{"formula": "hafnia", "sg": "No. 29", "case": "Fe_{i} diffusion, path: the lowest for long-range travel along one line, charge +3", "xc": "HSE06", "remark": "a change of spin could lower the barrier; a rival form or path lies close; the supercell may bias an open shell's anisotropy; not checked against measurements", "rate of change of the diffusion barrier with equibiaxial tensile strain in the (001) plane [meV/%]": 82, "strain derivative of the migration barrier for uniaxial stress along [100] (tensile strain positive) [meV/%]": 74}
{"formula": "α-quartz silicon dioxide", "sg": "No. 154", "case": "Pd_{i} diffusion, path: the lowest for long-range travel along one line, charge +1", "xc": "PBEsol", "remark": "a rival form or path lies close; the supercell may bias an open shell's anisotropy; not checked against measurements", "rate of change of the diffusion barrier with equibiaxial tensile strain in the (001) plane [meV/%]": -24, "smallest signed change in migration barrier per unit tensile strain over all orientations, uniaxial stress along [100] [meV/%]": -27, "highest change in migration barrier per unit tensile strain over all orientations, uniaxial stress along [100] [meV/%]": 5}
{"formula": "wurtzite zinc(II) oxide", "sg": "No. 186", "case": "vacancy-assisted diffusion of substitutional Cu on Zn sites, path: the lowest for long-range travel within one plane, charge -2", "xc": "HSE06", "remark": "a rival form or path lies close; the supercell may bias an open shell's anisotropy; not checked against measurements", "rate of change of the diffusion barrier with equibiaxial tensile strain in the (001) plane [meV/%]": 88, "smallest signed change in migration barrier per unit tensile strain over all orientations, uniaxial stress along [100] [meV/%]": -15, "highest change in migration barrier per unit tensile strain over all orientations, uniaxial stress along [100] [meV/%]": 98}
{"formula": "4H-SiC", "sg": "P63mc", "case": "O migration by the interstitial mechanism, path: the lowest for long-range travel within one plane, charge -2", "xc": "HSE06", "remark": "unreliable, as a carrier is only weakly bound; not checked against measurements", "rate of change of the diffusion barrier with equibiaxial tensile strain in the (001) plane [meV/%]": -63, "smallest signed change in migration barrier per unit tensile strain over all orientations, uniaxial stress along [100] [meV/%]": -117, "highest change in migration barrier per unit tensile strain over all orientations, uniaxial stress along [100] [meV/%]": 60}
{"formula": "wurtzite aluminum nitride", "sg": "No. 186", "case": "vacancy-assisted diffusion of substitutional Fe on Al sites, path: the lowest for long-range travel within one plane, charge -3", "xc": "PBEsol", "remark": "a rival form or path lies close; the supercell may bias an open shell's anisotropy; not checked against measurements", "rate of change of the diffusion barrier with equibiaxial tensile strain in the (001) plane [meV/%]": 162, "smallest signed change in migration barrier per unit tensile strain over all orientations, uniaxial stress along [100] [meV/%]": 12, "highest change in migration barrier per unit tensile strain over all orientations, uniaxial stress along [100] [meV/%]": 145}
{"formula": "corundum (aluminum oxide)", "case": "Cu_{i} diffusion, path: the lowest for long-range travel, charge +2", "xc": "r²SCAN", "remark": "the supercell may bias an open shell's anisotropy; not checked against measurements", "rate of change of the diffusion barrier with equibiaxial tensile strain in the (001) plane [meV/%]": -39, "smallest signed change in migration barrier per unit tensile strain over all orientations, uniaxial stress along [100] [meV/%]": -49, "highest change in migration barrier per unit tensile strain over all orientations, uniaxial stress along [100] [meV/%]": 5}
{"formula": "β-silicon nitride", "sg": "No. 176", "case": "Zr_{i} diffusion, path: the lowest for long-range travel along one line, charge +2", "xc": "PBEsol", "remark": "the supercell may bias an open shell's anisotropy; not checked against measurements", "rate of change of the diffusion barrier with equibiaxial tensile strain in the (001) plane [meV/%]": -38, "smallest signed change in migration barrier per unit tensile strain over all orientations, uniaxial stress along [100] [meV/%]": -68, "highest change in migration barrier per unit tensile strain over all orientations, uniaxial stress along [100] [meV/%]": 32}
{"formula": "bixbyite In2O3", "sg": "Ia-3", "case": "Fe migration by the vacancy mechanism, path: the lowest for long-range travel, on In's site, paired with a vacancy of In, charge -3", "xc": "HSE06", "remark": "a rival form or path lies close; the supercell may bias an open shell's anisotropy; not checked against measurements", "biaxial strain sensitivity of the activation energy for migration, (001) plane, tension positive, signed minimum over orientations [meV/%]": -67, "rate of change of the diffusion barrier with equibiaxial tensile strain in the (001) plane, highest value over orientations [meV/%]": 88, "smallest signed change in migration barrier per unit tensile strain over all orientations, uniaxial stress along [110] [meV/%]": -51, "highest change in migration barrier per unit tensile strain over all orientations, uniaxial stress along [110] [meV/%]": 95}